First-principles data

Q: What does PW91 give for the (11-20) face of SnPbSTe (R3m, #160) (6.5 Å film) (remark: doubtful: it includes the strain energy of another functional's geometry)?
A: The γ_surf is 0.34 J m⁻².

Task: estimate the PBE result for the (110) face of beta-tin (4.2 Å film).
Answer: γ_surf 0.42 J m⁻²
Experimentally, Sn (I41/amd) has a mean surface energy of 0.685 J/m² (in Sn vapour, wire stretching).

Task: estimate the PBEsol result for the (001) surface of NiAl2 (Immm) (12.0 Å film).
Answer: γ_surf 1.70 J m⁻²

Q: What does LDA give for the (010) surface of InGaN2 (Pmc21) (17.7 Å film) (remark: doubtful: it includes the strain energy of another functional's geometry)?
A: The γ_surf is 1.65 J m⁻².

Q: What does PBEsol give for the (11-20) surface of GaAlNP (P3m1) (3.5 Å film)?
A: The γ_surf is 0.41 J m⁻².

Task: estimate the r2SCAN result for the (100) surface of HfZrSi2 (Pmn21) (3.8 Å film) (remark: doubtful: it includes the strain energy of another functional's geometry).
Answer: γ_surf 1.99 J m⁻²

Task: estimate the MACE-MPA-0+D3(BJ) (machine-learned potential) result for the (11-20) face of ordered Cd0.5Hg0.5Se (P3m1, #156) (8.8 Å film).
Answer: γ_surf 0.33 J m⁻²

Task: estimate the PBEsol result for the (100) face of ReNbGe4 (C2/m, #12) (12.4 Å film).
Answer: γ_surf 1.50 J m⁻²